Simulation summary

ZB indium(III) phosphide, complex of Cd incorporated on the In sublattice and Cd incorporated on the In sublattice, charge -1, spin 1/2, about C2v symmetry, nucleus: In with 4 P at 2.54 to 2.57 Å, 4.88 Å from the atom with the most spin, mean of 4 alike
functional: r2SCAN on HSE06 geometries
remark: probably depends on the cell's size
Voronoi spin population of the atom: -0.001 electrons